Simulation summary

We ran r2SCAN ΔSCF on r2SCAN+rVV10 geometries on an N atom (in C8H18N2W; bonded to C and W; one of 2 alike) of the adsorbed product of the step O-H* + O-W(NtBu)2(NMe2)* → (O)2W(NtBu)2* + HNMe2 (earlier: W(NtBu)2(NMe2)2 binds at O-H and loses NMe2 as HNMe2) on OH-terminated amorphous SiO2 (4.1 OH nm⁻²) (surface coverage 0.69 nm⁻²) (remark: not checked against measurements; one small patch, and a learned potential made the glass; the surface is metastable, as it has a lower form; the product may have lower forms) and found that its core-level N 1s binding-energy shift (relative to N bonded to C and W in gaseous W(NtBu)2(NMe2)2) is 0.86 eV, its initial-state part of the N 1s shift (relative to N bonded to C and W in gaseous W(NtBu)2(NMe2)2) is 1.30 eV and its final-state (screening) part of the N 1s shift (relative to N bonded to C and W in gaseous W(NtBu)2(NMe2)2) is -0.44 eV.
We ran RPBE//rev-vdW-DF2 on the reaction Mo(C6H6)2* → Mo(cyclo[CCHCHCHCHCH])(C6H6)* + H* on Mo(110) precovered with 1.7 C6H6 per nm² (A = 1.75 nm²) (remark: any barrier to entering the layer is left out) and found that its energy of the transition state relative to the gas-phase reactant is 1.52 eV.
When Co1 In5 Y1 (space group P4/mmm, No. 123) (cell and coordinates from the r²SCAN meta-GGA) is calculated with r²SCAN, the mean Fermi velocity is 7.42 ×10⁵ m/s.
When the gas-phase reaction between OsO4 and Si2H6 yielding the addition product OsO2(SiH3O)2 is calculated with ωB97M-V//ωB97X-D3(BJ) (remark: not checked against measurements), the reaction enthalpy at 298 K is -319.3 kJ/mol, the Gibbs energy of reaction at 100 °C and 1 bar is -268.7 kJ/mol, the Gibbs energy of reaction at 200 °C and 1 bar is -253.9 kJ/mol, the Gibbs energy of reaction at 300 °C and 1 bar is -239.1 kJ/mol and the Gibbs energy of reaction at 400 °C and 1 bar is -224.3 kJ/mol.
We ran r2SCAN+rVV10//rev-vdW-DF2 on the reaction Mo(N(CH3)2)(NH2)* → Mo(HN(CH3)2)(NH)* on Mo/N-terminated β-Mo2N(001) (remark: this method puts whole depositions too far uphill) and found that its reaction energy (each species adsorbed separately) is 0.97 eV.
When the sulfur-containing 70° asymmetric GB with boundary planes (10 -6 -4 1) and (8 -6 -2 -9) in hcp ruthenium (lowest-energy decoration found, 1.99 solute atoms per nm²) is calculated with r2SCAN + Landauer transport (remark: this method missed its lab check on pure metals' clean boundaries; the solute changed the boundary's structure), the specific resistance added to the clean boundary's is 0.031 fΩ m², the specific resistance is 0.790 fΩ m², the mean electron reflection probability (incident from the (10 -6 -4 1) grain) is 52.6 %, the mean electron reflection probability (incident from the (8 -6 -2 -9) grain) is 58.3 % and the Landauer conductance per area is 0.7023 ×10¹⁵ S/m².
We ran ωB97M-V//ωB97X-D3(BJ) on gaseous SiF(NH3) (name: amminefluorosilicon) and found that its Si 3p share of the orbital emptied by vertical ionization is 91 %, its F 2p share of the orbital emptied by vertical ionization is 6 % and its root-mean-square radius of the orbital emptied by vertical ionization is 1.7 Å.
We ran PBE0-D3(BJ)/SMD//B3LYP-D4 on the aqueous GeH2(OH)-SnH3 + HF2⁻ reaction (Ge–Sn cleavage, GeSn cluster model) (3 additional explicit water molecules, 1 M etchant, direct pathway without adduct formation) (remark: this method missed its lab check) and found that its Gibbs energy barrier at 25 °C (largest rise from the reactants or any minimum reached first) is 108.6 kJ/mol and its log10 of the Eyring rate per bond in s⁻¹ (25 °C, 1 mol/L of etchant) is -6.2.
We ran ωB97M-V//ωB97X-D3(BJ) on the gas-phase dissociation W(tBu)Cl5⁺ (rearranged) → WCl5⁺ + tBu (remark: not checked against measurements) and found that its dissociation energy at 0 K is 2.69 eV.
We ran binary-encounter-Bethe (BEB) theory on Hartree-Fock orbitals with an ωB97M-V threshold on gaseous W(vinyl)Cl5 (name: pentachloro(vinyl)tungsten) (remark: not checked against measurements; Hartree-Fock's electronic state may differ from DFT's) and found that its electron-impact ionization rate coefficient (Maxwellian electrons, kT = 2 eV) is 3.6e-16 m³/s, its electron-impact ionization rate coefficient (Maxwellian electrons, kT = 3 eV) is 3.6e-15 m³/s, its electron-impact ionization rate coefficient (Maxwellian electrons, kT = 5 eV) is 2.7e-14 m³/s and its electron-impact ionization rate coefficient (Maxwellian electrons, kT = 10 eV) is 1.5e-13 m³/s.
We ran optB88-vdW//rev-vdW-DF2 on CH2C(CH2)NC(CH3)NCCH2* → CH3C(N)NC(CH2)CH2* + CH2C* on Ni-terminated δ-Ni2Si(100) (b < a < c) (remark: the same calculation in rev-vdW-DF2 missed its lab check) and found that its activation barrier from the adsorbed reactant is 1.35 eV.
When rutile TiO2 with 1 Ti replaced by La and 1 by V in a supercell of 8 formula units (lowest in energy of the configurations sampled, zero-stress P1 structure, undistorted rutile axes a ≤ b, monodomain at 0 K with strain held fixed) is calculated with LDA (remark: the same calculation in r2SCAN+rVV10 missed its lab check; the rutile cell is partly reconstructed; the cell is polar, so this may be a frozen ferroelectric's response; undoped rutile TiO2 comes out much too soft), the permittivity between fields of ±1 MV/cm (along c) is 41.6, the polarization induced by 1 MV/cm (along c, in the stiffer sense) is 3.50 μC/cm², the energy density stored at 1 MV/cm (along c, in the stiffer sense) is 1.73 J/cm³, the polarization induced by 1 MV/cm (along c, in the softer sense) is 3.69 μC/cm² and the energy density stored at 1 MV/cm (along c, in the softer sense) is 1.85 J/cm³.
When the gas-phase reaction Y(iPr-amd)3 + H2O → Y(OH)(iPr-amd)2 + HiPr-amd (iPr-amd: N,N'-diisopropylacetamidinato) is calculated with r2SCAN-D4//PBE0-D3(BJ) (remark: not checked against measurements), the reaction enthalpy at 298 K is 43.9 kJ/mol.
We ran ωB97M-V//ωB97X-D3(BJ) on the gas-phase dissociation Ti(allyl)Cl3⁺ (rearranged) → TiCl3 + allyl⁺ (remark: not checked against measurements) and found that its dissociation energy at 0 K is 1.16 eV.
When a free-standing (111) film of 2 cation layers cut from monoclinic (P21/c) Hf0.5Zr0.5O2 (Hf and Zr in alternate planes, in-plane lattice relaxed, with areas as cut, bare) is calculated with HSE06 on r2SCAN+rVV10 geometries (remark: not checked against measurements; the film left that phase as it relaxed, and what it became depends on the search; the k-mesh can miss a band edge), the ionisation energy (mean of both faces) is 8.49 eV, the electron affinity (mean of both faces) is 2.69 eV and the theoretical band gap (counting any surface states) is 5.81 eV.
We ran r2SCAN+rVV10 on the etch step *HfCl3 + HF(g) → *HfCl3-F + H (on 1 O) (HF splitting its H-F bond) on chlorinated monoclinic HfO2(-111), with 2.3 terminal Cl and 6.9 bridging Cl per nm² (1.31 nm² cell) (remark: not checked against measurements; includes the strain of a crowded layer) and found that its activation barrier (from the adsorbed state) is 1.04 eV, its transition-state energy (relative to the separated reactants) is 0.66 eV and its reverse barrier is 0.37 eV.
We ran r2SCAN ΔSCF on r2SCAN+rVV10 geometries on a surface Cu atom (bonded to 9 Cu, and to P of the adsorbate; level with the adsorbate-free surface's top heavy atom) beside reacted POCl3 (split into Cl2OP (on Cu) and Cl (on Cu)) on uncovered (111) face of copper (surface coverage 1.14 nm⁻²) (remark: its lab check passed, but had no case like this; other products may be lower) and found that its core-level Cu 2p3/2 binding energy (from the Fermi level, calibrated to one measured line) is 933.18 eV, its core-level Cu 2p3/2 binding-energy shift (relative to the substrate's own line) is 0.38 eV, its initial-state part of the Cu 2p3/2 shift (relative to the substrate's own line) is 0.49 eV and its final-state (screening) part of the Cu 2p3/2 shift (relative to the substrate's own line) is -0.11 eV.
We ran rev-vdW-DF2 on the CH3C(CH2)(CH3)NH2 adsorbate on Ir(111) (remark: this method missed its lab check) and found that its formation energy (against CH4(g), NH3(g) and H2(g)) is 1.30 eV.
We ran PBE0-D3(BJ)//ωB97X-D3(BJ) on gaseous Al(C5Me5)Me2 (name: dimethyl(pentamethylcyclopentadienyl)aluminium) (remark: not checked against measurements) and found that its vertical ionization energy is 7.07 eV and its adiabatic ionization energy is 6.82 eV.
When a Si atom (bonded to 4 Si at 2.31 to 2.34 Å; 4.4 Å from the defect's centre; 7.7 Å into the Si from the interface) at interstitial H (charge -1; 9.0 Å into the Si from the interface) in a stack of SiO2/Si(001) (biaxial strain: 1.5%, compressive) is calculated with HSE06 ΔSCF (remark: atoms' shifts narrowly missed their lab check; one small model of the interface; the frozen core made Si's shifts 12% too large in test molecules), the core-level Si 2p binding-energy shift (relative to the mean line inside the Si without the defect) is -0.37 eV.
When Ge on As's site in zinc-blende AlAs (space group F-43m) is calculated with HSE06 (remark: not checked against measurements), the transition level above valence band (0/-1) is 0.45 eV and the transition level below conduction band (0/-1) is 1.64 eV.
We ran binary-encounter-Bethe (BEB) theory on Hartree-Fock orbitals with an ωB97M-V threshold on gaseous MoCl3(PMe3) (name: trichloro(trimethylphosphine)molybdenum) (remark: not checked against measurements; Hartree-Fock's electronic state may differ from DFT's; a ground state's spin is unsure) and found that its total electron-impact ionization cross section at 50 eV is 24.1 Å², its total electron-impact ionization cross section at 70 eV is 25.4 Å², its total electron-impact ionization cross section at 100 eV is 24.5 Å², its total electron-impact ionization cross section at 200 eV is 19.2 Å², its total electron-impact ionization cross section at 500 eV is 11.1 Å² and its total electron-impact ionization cross section at 1000 eV is 6.71 Å².
When the aqueous conversion of [Fe(H3SiO4)(H2O)5]⁺ (octahedral, quintet, ligand bound by 1 O, protonated at O ×3) to [Fe(H3SiO4)(H2O)4]⁺ (trigonal bipyramidal, quintet, ligand bound by 1 O, protonated at O ×3) (balanced by liquid water; ligand, in any protonation state: silicate) is calculated with PBE0-D3(BJ)/SMD//B3LYP-D4 with no outer waters (remark: not checked against measurements), the standard Gibbs energy change at 25 °C is 0.8 kJ/mol.
When the aqueous Si(OH)2F-OSiH3 + OH⁻ reaction (Si–O cleavage, SiO2 cluster model) (1 further explicit water, etchant at 1 mol/L, associative path) is calculated with ωB97M-V/C-PCM//B3LYP-D4 (remark: this method missed its lab check; with so few waters the separated reactants lie too high, so the etchant seems too reactive), the Gibbs energy barrier at 25 °C (largest rise from the reactants or any minimum reached first) is 43.6 kJ/mol and the log10 of the Eyring rate per bond in s⁻¹ (25 °C, 1 mol/L of etchant) is 5.2.